Computed values

r2SCAN ΔSCF gives a metal with a share of the trapped electrons at an O vacancy (charge 0) in amorphous oxide with a metal composition of In:Ga:Zn = 1:4:1 (remark: not checked against measurements; a learned potential made the glass; some sites include a lasting rearrangement of the glass) a mean Zn 2p core-level binding-energy shift over 4 Zn sites (relative to the Zn mean in the defect-free film) of 0.18 eV, a ΔE_B(Zn 2p) relative to the Zn average in the defect-free film (minimum of 4 Zn sites) of -0.35 eV, a Zn 2p core-level binding energy shift relative to the Zn average in the defect-free film (maximum over 4 sites where the atom is Zn) of 0.50 eV and a 1σ scatter in ΔE_B(Zn 2p) over 4 sites where the atom is Zn of 0.40 eV. a collision-limit estimate on r2SCAN-D4//PBE0-D3(BJ) predicts that the gas-phase reaction [GaMe2(OAc)]2 → 2 GaMe2(OAc) (remark: not checked against measurements) has a log10 of the upper limit to the high-pressure-limit rate constant (s⁻¹) at 200 °C of 10.5, a log10 of the upper limit to the high-pressure-limit rate constant (s⁻¹) at 300 °C of 11.9 and a log10 of the upper limit to the high-pressure-limit rate constant (s⁻¹) at 400 °C of 12.9. PBEsol ΔSCF on r2SCAN geometries predicts that an O atom (bonded to 4 Al at 1.79 to 2.27 Å; 3.5 Å from the defect's centre; 3.5 Å into the amorphous Al2O3 from the electrode's outer plane) at N on O's site (1.0 Å outside the electrode's outer plane) in a stack of Mo(110)/a-Al2O3/Mo(110) stack with 6.2 extra O atoms per nm² (remark: atoms' shifts narrowly missed their lab check; one small model of the interface; the stack has a lower, rebuilt form; includes a wider rearrangement of the stack; atoms move off their sites; the oxide's binding energies are probably too high) has an O 1s XPS peak position in binding energy (E_F = 0, calibrated to one measured peak) of 532.03 eV. ωB97M-V/SMD//B3LYP-D4 predicts that the aqueous cleavage of the Si-N bond of Si(NH2)F2-N(SiH3)2 (a cluster model of silicon nitride) by H3PO4 with H3O⁺ (3 further explicit waters, etchant at 1 mol/L, its parts already together, associative path) (remark: this method missed its lab check; no saddle was found, so a constrained structure stands in for it) has an electronic energy of the Si–O bond-forming first transition state with respect to the separated reactants of -56.8 kJ/mol. PBEsol ΔSCF on r2SCAN+rVV10 geometries predicts that an F atom (in FN; bonded to N) of reacted NF3 (split into FN (on Ge and Si), F (on Si) and F (on Ge)) on Si0.5Ge0.5(100)-(2×1):Cl with one Cl per dimer atom (areal coverage of 0.82 per square nanometer) (remark: not checked against measurements; one random arrangement of the alloy; other products may be lower; less sure, as electrons probably drifted into a level that the hole pulls down) has a F 1s binding energy shift relative to F bonded to N in gas-phase NF3 of -3.89 eV. RPBE//rev-vdW-DF2 gives the reaction AlH(CH3)2* → Al(CH3)2* + H* on Al-terminated RuAl(100) precovered with 1.9 dmbd per nm² (1.61 nm² cell, dmbd: 2,3-dimethylbutadiene) (remark: this method puts whole depositions too far uphill; the program warned about an electronic state) a reaction energy E_rxn, non-interacting separate adsorbates of 0.51 eV. DFT (r2SCAN) gives an interstitial Ni atom in m-hafnia (total spin moment of 1 μB in the +3 charge state and 0 μB in the +2 charge state) (remark: the host itself traps this carrier about as well; this method missed its lab check) a trap level E_t − E_v (3+/2+) of 0.04 eV and a trap depth E_c − E_t (3+/2+) of 4.54 eV. TASK predicts that an N vacancy near the interface of SiO2 on Si3N4 (model 2) (distance to interface 2 = 0.4 Å, in a-SiO2, Si coordination number 3) (remark: one site in one model; includes a wider rearrangement of the stack; the defect moves or rebonds away from this site; the same calculation in HSE06 missed its lab check) has a defect effective U parameter centered on charge state 0 of -1.10 eV. r2SCAN+rVV10 gives a 6-atom Ta nanocluster on the (101) face of α-cristobalite SiO2 carrying 2.4 Me3SiO groups/nm² and 2.4 OH groups/nm² (most favorable adsorption geometry found, cluster unreacted with the surface) (remark: this method missed its lab check; an atom lies within the surface; may include a change of the surface itself; rests on an intact structure that is metastable against reacting with the surface) a binding energy per atom relative to isolated adatoms (positive = bound) of 4.29 eV and a detachment energy of one atom to an isolated adatom of 5.31 eV. DFT (PBEsol) gives aluminum as a solute on the (111) face of Ir (iridium) (Fm-3m) (substitutional Al in the topmost Ir layer midway between close-packed steps (type B, triangular microfacet), Al–Al spacing 8.1 Å in the step direction, unreconstructed vicinal (332) with 12.5 Å terraces) (remark: converged only to about 0.04 eV) a work function minus that of the bare surface of -0.10 eV. DFT (r2SCAN) predicts that a Zn atom (bonded to 4 O; to 5 O without the defect; 2.43 Å from the defect) at interstitial H (charge -1; as a hydroxyl; nearest metals Zn at 2.4 Å, Zn at 2.5 Å, Ga at 2.5 Å, In at 2.8 Å and Ga at 3.0 Å) in amorphous In-Ga-Zn oxide (In:Ga:Zn = 2:1:3) (remark: such values missed their lab check; a learned potential made the glass; metals trap two of the electrons, and in HSE06 such forms are almost never as stable as charge +1; includes a lasting rearrangement of the glass) has a C_Q(⁶⁷Zn) of -13.7 MHz and an EFG asymmetry parameter η of 0.36. RPBE on r2SCAN geometries predicts that Co migration by the vacancy mechanism in Pd2Si (P-62m) (on Pd's site, paired with a vacancy of Pd) (remark: the same calculation in r2SCAN missed its lab check; a lower path may be missing) has an E_a for diffusion at constant c_v of 1.35 eV. PBEsol on HSE06 geometries gives a substitutional Ge impurity at the Ga site adjacent to a substitutional Mn impurity at the Ga site in wurtzite gallium(III) nitride (P63mc) (charge +1, spin 2, about C1 symmetry, nucleus: Ga with 4 N at 1.94 to 1.95 Å, 3.16 Å from the atom with the most spin) a ⁶⁹Ga quadrupole coupling constant of 2.85 MHz and a Voronoi atomic spin population ρ of 0.016 electrons. ωB97M-V//ωB97X-D3(BJ) predicts that the gas-phase ion-pair formation e⁻ + MgH(NMe2) → MgH⁻ + NMe2⁺ (rearranged) + e⁻ (remark: not checked against measurements) has a thermochemical threshold E_th(0 K) of 7.87 eV. RPBE on r2SCAN+rVV10 geometries predicts that Sr adatom on a free-standing 1T-PtS2 monolayer containing a single top-layer S vacancy (remark: the same calculation in r2SCAN+rVV10 missed its lab check) has an adsorption energy at the most stable site, relative to the isolated atom (positive = bound) of 3.27 eV, an energy of the transition state for crossing the sheet, with the free atom as zero of -0.34 eV, an energy of the lowest-energy site referenced to the adatom on the pristine sheet of -1.36 eV and a relative energy of the pass-through transition state (zero: adatom on pristine sheet) of 1.58 eV. r2SCAN-D4/SMD//B3LYP-D4 gives the rupture of the Si–Si bond in Si(SiH3)2F-SiH3 (a cluster representing silicon) by hydrolysis in aqueous medium with NH3 as promoter (associative pathway, 3 additional explicit waters, etchant concentration 1 mol/L) (remark: this method missed its lab check) an activation free energy at 25 °C (largest rise from the reactants or any earlier minimum) of 48.1 kJ/mol and a common logarithm of the transition-state theory (TST) rate per bond per second in 1 molar etchant at 25 °C of 4.4. r2SCAN ΔSCF predicts that an O atom (neighbours Ga at 1.82 Å (which has 4 O), Ga at 1.85 Å (5 O), In at 2.22 Å (6 O)) in amorphous oxide with a metal composition of In:Ga:Zn = 2:3:1 (quenched, defect-free, sample ID 3) (remark: not checked against measurements; a learned potential made the glass) has an O 1s BE shift vs. mean O BE of the defect-free film of -0.25 eV. DFT (PBEsol) gives the band of the antisymmetric Mo-O stretch of O bonded to Al and Mo (mixed with the Al-O stretch of O bonded to Al and Mo; one mode per cell) at the reacting site after the step MoO2Cl2 → MoO2Cl* + Cl* on pristine Al(111) slab (in-plane cell area of 1.1 nm²) (remark: such values missed their lab check in r2SCAN+rVV10; the product may have lower forms) a harmonic wavenumber of 666 cm-1. RPBE on rescaled r2SCAN geometries gives a free-standing [100] nanowire (d = 0.59 nm) of Nb3Al (triniobium aluminide) (Pm-3n) (wire stoichiometry Al2Nb6, 8 atoms in the 1D unit cell, temperature 300 K, axial current flow) (remark: not checked against measurements; functionals differ widely on its moments) a ballistic conductance of 3.54 G₀, a specific ballistic conductance G_b/A of 0.999 ×10¹⁵ S/m², a ballistic conductance per unit area relative to bulk of 1.04, a fraction of bulk conductivity at the same constant scattering time of 1.49 and a percentage of ballistic conductance carried by majority-spin electrons of 55 %. r2SCAN+rVV10 on r2SCAN geometries predicts that interstitial Ni in amorphous La2Si2O7 (charge state 0, averaged over cells) (remark: not checked against measurements; a learned potential made the glass) has an overall barrier to travel 10 Å from the most stable position of 1.84 eV. r2SCAN+rVV10 predicts that the reaction Si-O + H2S → Si-SH + H-O of one molecule with one Si-O bond in Si40O40N18C10H14 model of amorphous SiOCN with 11 at.% hydrogen (one bond selected for low E_TS, r = 1.63 Å, CN(attacked Si) = 4 O, CN(leaving O) = 2 Si, θ(Si–O–Si) = 156°) (remark: the glass is a bond-switching model) has a ΔZPE of the pre-reaction complex (vs. free molecule + bare glass) of 0.03 eV, a ΔZPE‡ relative to the separated gas molecule and glass host of 0.03 eV and a ZPE(products) − ZPE(free reactant molecule) − ZPE(empty glass) of 0.16 eV. r2SCAN+rVV10 gives the reaction N-H* + YCp3 → N-Y(C5H5)2* + CpH (first ligand exchange) on β-Si3N4(0001) slab with 6.0 NH2 and 6.0 NH surface sites per nm² (in-plane supercell area of 1.50 nm²) a final length of the Y-N bond formed in the reaction of 2.19 Å. harmonic transition-state theory on RPBE//rev-vdW-DF2 predicts that the reaction (CH3)3CNH2* → (CH3)3CNH* + H* on Mo(110) precovered with 2.3 (EtCp) per nm² (1.75 nm² cell) (remark: any barrier to entering the layer is left out; may be too fast, as any rise to the separated fragments isn't counted) has a log10 of the reactive sticking coefficient at 300 °C, neglecting site blocking by the layer of -19.2. DFT (r2SCAN) gives GaP (gallium(III) phosphide) (P63mc) (wurtzite phase, under uniaxial tensile stress in the [0001] direction) a lateral strain in the [2-1-10] direction at 1% elongation of -0.2 %, a lateral strain in the [2-1-10] direction at 2.5% elongation of -0.4 %, a lateral strain in the [2-1-10] direction at 5% elongation of -0.6 %, a lateral strain in the [2-1-10] direction at 7.5% elongation of -0.9 %, a lateral strain in the [2-1-10] direction at 10% elongation of -1.0 % and a lateral strain in the [2-1-10] direction at 12.5% elongation of -1.1 %. r2SCAN on HSE06 geometries gives Pt on a lattice site adjacent to S on a lattice site in silicon-I (charge 0, spin 1, about C3v symmetry, nucleus: Si with 4 Si at 2.35 to 2.36 Å, 6.05 Å from the atom with the most spin, mean of 3 alike) (remark: the ground state is unsure; sensitive to the k-mesh) a Voronoi atomic spin population ρ of 0.014 electrons. r2SCAN on HSE06 geometries predicts that a substitutional La impurity at the Al site adjacent to a substitutional Zr impurity at the Al site in α-aluminum oxide (R-3c) (charge -1, spin 1, about C1 symmetry, nucleus: O with 2 Al at 1.73 to 1.82 Å, 1 Zr at 2.09 Å and 1 La at 2.40 Å, 2.09 Å from the atom with the most spin) has a ¹⁷O quadrupolar coupling constant C_Q of -2.03 MHz and a Voronoi atomic spin population ρ of 0.093 electrons. PW6B95-D3(BJ)//ωB97X-D3(BJ) predicts that the gas-phase conversion of SiHCl(OCH3)2 to SiH(OCH3)3 via protonolysis by CH3OH with release of HCl (remark: the same calculation in ωB97M-V missed its lab check on activation energies) has an activation enthalpy at 298 K relative to the separated reactants on the singlet surface of 46.4 kJ/mol. hybrid DFT (HSE06) gives Ga at the Si site near the Si3N4-on-GaN polar-face interfaces (0.8 Å into the amorphous Si3N4 from interface 2, the N face, (000-1), of GaN against Si3N4, at a site bonded to 4 N) (remark: one site in one model; the glass itself may hold the carrier; this method missed its lab check) a trap energy E_T − E_V for the 0/-1 transition, with respect to the GaN valence band of 0.81 eV, an E_C − E_t (0/-1, GaN) of 2.40 eV, a (0/-1) charge transition level above the VBM of amorphous Si3N4 of 0.50 eV and a thermodynamic transition level (0/-1), energy below the conduction band minimum of amorphous Si3N4 of 3.94 eV. r2SCAN+rVV10 gives N,N-dimethyltrimethylsilylamine on a bare InAs(110) slab (adsorbed as the whole molecule, 0.64 per square nanometre) a surface deformation energy of 0.22 eV, an adsorbate deformation energy of 0.19 eV, an interaction energy of adsorbate and substrate frozen in their adsorbed geometries of -1.53 eV and a nonlocal dispersion contribution to the adsorption energy of -0.46 eV. LAK on r2SCAN geometries gives GaN (P63mc) with Hf on 2.78% of the Ga sites (1.2×10²¹ cm⁻³) (periodic array of neutral dopants, at the undoped r2SCAN lattice, no spin-orbit coupling) (remark: the same calculation in HSE06 missed its lab check) a theoretical Δ(E_C − E_V) of the pristine host with the same density n of jellium-compensated electrons of -0.022 eV, a shift of the absorption edge to higher energy in the dopant-free host with the same number of extra electrons in jellium of 1.471 eV, an electron optical effective mass (undoped host, same electron concentration, jellium background) of 0.459 m0 and a bare plasma frequency ω_p of the dopant-free host with equally many electrons in jellium of 1.91 eV. r2SCAN on PBEsol geometries gives a random distribution of F on the N sublattice of HfN (hafnium mononitride) (Fm-3m) (6% of N sites, equivalent to 2.9 per 100 total lattice sites) an electronic density of states at the Fermi energy, N(E_F) of 0.30 states/(eV atom). DFT (r2SCAN) predicts that a Ge vacancy near the SiO2/Si0.75Ge0.25(001) interface (Si0.75Ge0.25 strained to Si) (2.1 Å deep in Si0.75Ge0.25 from interface 1, site coordinated by 1 Ge and 3 Si) (remark: one site in one model; shallow levels aren't counted; the defect moves or rebonds away from this site; includes a wider rearrangement of the stack; its rebonding leaves an atom further out short of a bond) has a stable charge state for the Fermi level at the Si0.75Ge0.25 conduction band minimum of -1 e.